Formula  Symmetry  Case  Theory  Remark  Result
WHfTe3S  Cm, no. 8  -  r²SCAN+rVV10  -  formation energy per atom -0.54 eV/atom
RbAgI2  I-4m2  -  r²SCAN  -  volume 39.4 Å^3/atom
Nb4W3  P1, no. 1  neutral W on the Nb site (W(Nb)) (site 2 of 4), supercell size: 35 atoms  PBEsol  doubtful: it relaxed to a cell whose proportions differ from the given one's by over 8%  DOS near E_F (about ±0.4 eV) 0.747 states/eV per atom
KAuS3  C2/c  (001) surface, 3.4 Å film  r²SCAN+D3(BJ)-ATM  -  ionization energy 5.24 eV
AgAlS2 (silver aluminium sulfide)  P3m1, no. 156  Pb at the Al position (Pb(Al)), 1 of 9 replaced  MACE-MPA-0+D3(BJ) (machine-learned potential)  -  ΔE_sub 2.80 eV
Co2PtNi6  C2/m  -  MACE-MPA-0 (machine-learned potential)  -  volume 11.6 Å^3/atom
Zr2FeSi2  C2/m, no. 12  neutral interstitial C (C(i)), supercell size: 30 atoms  PBEsol  -  DOS near E_F (about ±0.4 eV) 0.599 states/eV per atom
Sn2TeSeO10  C2, no. 5  -  r²SCAN+rVV10  -  mixing energy relative to SnSeO5 and SnTeO5 in the C2/c structure 7.970 meV atom⁻¹
V5Mo3  P4/mmm, no. 123  -  HSE06  doubtful: it includes the strain energy of another functional's geometry  formation energy per atom -0.11 eV/atom
TiMo6  Fmmm, no. 69  -  HSE06  -  computed electronic band gap 0.00 eV
CeRu2P2  I4/mmm  (100) surface, 6.0 Å film  r²SCAN+SOC  doubtful: the cell's symmetry or starting geometry may have kept it from a lower structure  DOS near E_F (about ±0.2 eV) 1.438 states/eV per atom
LiLuTe2  R-3m, no. 166  (11-20) surface plane, 14.7-Å-thick slab  r²SCAN  -  surface energy γ 0.64 J/m^2
HZn2BO4  P21  Cu substituting for Zn (site 2 of 2), 1 in 8  LDA+U  -  total magnetic moment per cell 1 μB; maximum atom-resolved spin moment 0.750 μB
CsLuTe2  P63/mmc, no. 194  -  PET-OMat-S (machine-learned potential)  -  volume 38.8 Å^3/atom
Cd3Hg2SeTe4  R3m, no. 160  (11-20) surface plane, 4.5-Å-thick slab  PBEsol+D3(BJ)  doubtful: it includes the strain energy of another functional's geometry  surface energy γ 0.43 J/m^2
CdZn6S7  R3m  Bi substituting for Zn (site 2 of 6), 1 in 18  LDA  -  total magnetic moment per cell 1 μB; maximum atom-resolved spin moment 0.502 μB
Ti4WCo3  P4/mmm  (110) surface, 6.4 Å film  r²SCAN+rVV10  -  computed electronic band gap 0.00 eV
NbMo11Al4  I-42m, no. 121  neutral Nb on the Mo site (Nb(Mo)) (site 3 of 3), supercell size: 32 atoms  r²SCAN  -  average outward breathing displacement of the defect's nearest neighbours 0.011 Å; largest displacement magnitude among host-lattice atoms 0.018 Å
PrNi4Cd  F-43m, no. 216  -  OFR2  -  DOS near E_F (about ±0.4 eV) 1.247 states/eV per atom; spin polarization around the Fermi energy 58.32 %; maximum atom-resolved spin moment 1.734 μB
Nb2S  P4/nmm, no. 129  -  OFR2  -  DOS near E_F (about ±0.2 eV) 0.670 states/eV per atom
Ti2Mo2AlC3  P3m1, no. 156  -  vdW-DF2  doubtful: it includes the strain energy of another functional's geometry  formation energy per atom -0.47 eV/atom
Hf2ZrVN4  R3m, no. 160  -  r²SCAN  -  cell length a 3.169 Å; unit-cell parameter c 30.38 Å; volumetric mass density 10.47 g/cm^3; average nearest-neighbor distance ⟨d_NN⟩ 2.202 Å; shortest interatomic distance d_min 2.129 Å
Y10FeNiTe8  P4/m, no. 83  -  MACE-MPA-0 (machine-learned potential)  -  Debye temperature Θ_D from the average sound velocity 243.0 K
HfTi3VN5  Cm  neutral Ti vacancy (site 3 of 3), 30-atom cell  HISS  -  maximum atom-resolved spin moment 1.903 μB
permingeatite (Cu3SbSe4)  -  Ag at the Cu position (Ag(Cu)) (site 1 of 2), 1 of 12 replaced  r²SCAN+SOC  -  DOS near E_F (about ±0.4 eV) 0.330 states/eV per atom
YBiO2I2  -  Te substituting for I (next to 1 Bi, 4 I, 4 O and 4 Y) in a sheet, 1 in 8  HSE06  doubtful: the run may have ended in a false, metastable or unconverged electronic or spin state  electron work function 6.47 eV
TaMo8  I4/mmm, no. 139  -  HSE12s  -  computed electronic band gap 0.00 eV
Ti3NbN  Pm-3m  neutral N vacancy, 35-atom cell, from the pure elements  MACE-MPA-0 (machine-learned potential)  -  energy of formation 3.92 eV
MnSbTe  P3m1  sheet, 1 layer  HSE06  -  computed electronic band gap 0.00 eV
Cr3GeC  Cmcm, no. 63  In at the Ge position (In(Ge)), 1 of 6 replaced  PBEsol  -  cell length a 2.847 Å; unit-cell parameter b 10.12 Å; unit-cell parameter c 7.677 Å; ⟨d⟩ from the doped site to its 8 NNs 2.666 Å; lattice volume change on a per-atom basis 1.735 %
Y2Cu3Zn4Al  P-4m2  Pb substituting for Al, 1 in 4  r²SCAN  -  cell length a 4.005 Å; unit-cell parameter c 10.76 Å; ⟨d⟩ from the doped site to its 8 NNs 2.790 Å; lattice volume change on a per-atom basis 1.666 %
La3AuAl3Si2  P-62m, no. 189  (10-10) surface plane, 18.7-Å-thick slab  r²SCAN  -  DOS near E_F (about ±0.2 eV) 0.454 states/eV per atom